Simulation summary

formula & symmetry & system & theory & result \\
\hline
LiRhAl₂ & Fm-3m & - & HISS & calculated band gap 0.00 eV \\
VW & R-3m & 4 + 4 superlattice & DFT (PBEsol) & DOS near EF (about ±0.4 eV) 0.891 states/eV per atom \\